compound	case	theory	remark	adsorption free energy in the harmonic approximation at 200 °C and 10 Pa [eV]	adsorption free energy in the harmonic approximation at 300 °C and 10 Pa [eV]	adsorption free energy in the harmonic approximation at 400 °C and 10 Pa [eV]
RuO$_{4}$ adsorbed on Ru/Si-terminated CsCl-type RuSi(110)	-	r²SCAN+rVV10//rev-vdW-DF2	the same calculation in rev-vdW-DF2 missed its lab check on binding energies	-4.10	-3.83	-3.56
CH$_{3}$C(O)CHCCH$_{2}$ adsorbed on the Mo(321) surface	-	rev-vdW-DF2	this method missed its lab check on binding energies	-3.14	-2.82	-2.49
SiH$_{4}$ adsorbed at the (011) face of IrSi with Si termination (axis convention b < a < c)	-	optB88-vdW//rev-vdW-DF2	the same calculation in rev-vdW-DF2 missed its lab check on binding energies; some starts fell apart, so it may be short-lived	0.66	0.85	1.02
CH2CCH2 adsorbed on Mo/Si-terminated tetragonal MoSi2(110)	-	RPBE//rev-vdW-DF2	the same calculation in rev-vdW-DF2 missed its lab check on binding energies	-0.02	0.26	0.53
SiCl3F adsorbed on Si-terminated Mo3Si(110)	-	r²SCAN+rVV10//rev-vdW-DF2	the same calculation in rev-vdW-DF2 missed its lab check on binding energies	0.76	0.99	1.23
SiCl$_{4}$(ads) on CoSi(100) with Co/Si termination	-	r²SCAN+rVV10//rev-vdW-DF2	the same calculation in rev-vdW-DF2 missed its lab check on binding energies; the slab's lower magnetic state isn't used	0.46	0.70	0.93
NiCp2 adsorbed on Ni-terminated δ-Ni2Si(100) (axes b < a < c)	-	rev-vdW-DF2	this method missed its lab check on binding energies	-0.35	-0.07	0.21
HF adsorbed on Al/Ir-terminated IrAl(110)	-	rev-vdW-DF2	this method missed its lab check on binding energies	0.71	0.92	1.12
NO adsorbed on the W(110) surface	-	r²SCAN+rVV10//rev-vdW-DF2	the same calculation in rev-vdW-DF2 missed its lab check on binding energies; some starts fell apart, so it may be short-lived	-2.70	-2.44	-2.18
TaF3 adsorbed on Si-terminated TaSi2(10-12)	-	optB88-vdW//rev-vdW-DF2	the same calculation in rev-vdW-DF2 missed its lab check on binding energies; some starts fell apart, so it may be short-lived	-1.69	-1.42	-1.16
Al(CH$_{3}$CH(CH$_{2}$)CH$_{3}$)2Br surface species on the Al-terminated (110) facet of γ-phase TiAl	-	r²SCAN+rVV10//rev-vdW-DF2	the same calculation in rev-vdW-DF2 missed its lab check on binding energies; some starts fell apart, so it may be short-lived; the slab's lower magnetic state isn't used	-0.19	0.11	0.42
AlH2(dmap) adsorbed on Cu(111)	dmap: 1-dimethylamino-2-propoxide	RPBE//rev-vdW-DF2	the same calculation in rev-vdW-DF2 missed its lab check on binding energies; some starts fell apart, so it may be short-lived	0.79	1.06	1.33
cyclo[CH2CH2CH2CH2CH2CH2] adsorbed on Al-terminated RuAl(100)	-	optB88-vdW//rev-vdW-DF2	the same calculation in rev-vdW-DF2 missed its lab check on binding energies	0.55	0.77	0.98
Si$_{3}$H$_{8}$* on Si-terminated C54-TiSi$_{2}$(111)	-	r²SCAN+rVV10//rev-vdW-DF2	the same calculation in rev-vdW-DF2 missed its lab check on binding energies; some starts fell apart, so it may be short-lived	0.52	0.80	1.09
CH$_{3}$CN adsorbed on the Ni(111) surface	-	rev-vdW-DF2	this method missed its lab check on binding energies	-0.35	-0.10	0.16
CH3 adsorbed on Si-terminated ZrSi2(021) (axes c < a < b)	-	r²SCAN+rVV10//rev-vdW-DF2	the same calculation in rev-vdW-DF2 missed its lab check on binding energies	-1.54	-1.29	-1.05
C$_{2}$H$_{6}$ on Si-terminated CoSi$_{2}$(111)	-	r²SCAN+rVV10//rev-vdW-DF2	the same calculation in rev-vdW-DF2 missed its lab check on binding energies	0.73	0.92	1.10
Al(CH3)BrCl adsorbed on Al/Sc-terminated Al3Sc(111)	-	optB88-vdW//rev-vdW-DF2	the same calculation in rev-vdW-DF2 missed its lab check on binding energies; some starts fell apart, so it may be short-lived	-0.57	-0.30	-0.04
AlH$_{3}$ adsorbed on the Ru(0001) surface	-	optB88-vdW//rev-vdW-DF2	the same calculation in rev-vdW-DF2 missed its lab check on binding energies	-2.32	-2.08	-1.84
cyclo[CH2CH2CH2CHCH] adsorbed on Si-terminated PtSi(011) (axes b < a < c)	-	r²SCAN+rVV10//rev-vdW-DF2	the same calculation in rev-vdW-DF2 missed its lab check on binding energies	-0.77	-0.49	-0.21
C2H2 adsorbed on Al-terminated Al3Ti(110)	-	rev-vdW-DF2	this method missed its lab check on binding energies	-1.03	-0.78	-0.52
HF on Si-terminated tetragonal WSi$_{2}$(112)	-	RPBE//rev-vdW-DF2	the same calculation in rev-vdW-DF2 missed its lab check on binding energies	0.85	1.04	1.23
SiHF$_{3}$(ads) on Ti$_{5}$Si$_{3}$(0001) with Si/Ti termination	-	RPBE//rev-vdW-DF2	the same calculation in rev-vdW-DF2 missed its lab check on binding energies; the program warned about an electronic state	0.23	0.50	0.75
cyclic adsorbate cyclo[C(CH$_{2}$CH$_{3}$)CH$_{2}$CH$_{2}$CH$_{2}$CH] on an Ir(211) slab	-	optB88-vdW//rev-vdW-DF2	the same calculation in rev-vdW-DF2 missed its lab check on binding energies	-0.98	-0.69	-0.41